compound, space group, method, result, experiment
SnF3, "Fm-3m, #225", r²SCAN with independent particles and HSE06's gap, independent-particle electronic dielectric constant 2.39; V-number 19.6; variation of the optical absorption onset with polarisation 0.00 eV; maximum theoretical power conversion efficiency (PCE) of a solar absorber layer 500 nm thick 0.0 %; absorption coefficient at 589 nm 0.00 per μm, -
MgSeO3, "Pnma, #62", r²SCAN+rVV10, enthalpy of formation -1.81 eV per atom, "MgSeO3 (phase not stated): formation enthalpy -900.34 kJ/mol (298.15 K, solution calorimetry)"
KN3, "P4/mmm, #123", r2SCAN, electronic dielectric constant 2.36; lowest optical phonon frequency at Γ 87 cm-1; maximum zone-center phonon frequency with LO-TO splitting 2235 cm-1, KN3 (I4/mcm): electronic permittivity 2.3
SnInIr, "F-43m, #216", anisotropic Eliashberg theory in PBEsol, anisotropic Eliashberg Tc 1.3 K, -